Simulation summary

| crystal | case | functional | remark | mean S–Ga distance (defect S to 3 Ga neighbours) [Å] |
|---|---|---|---|---|
| GaN | sulfur-for-nitrogen substitution adjacent to a nitrogen monovacancy, q = 0, point group Cs | HSE06 at r2SCAN's lattice | the structure may be metastable in r2SCAN | 2.279 |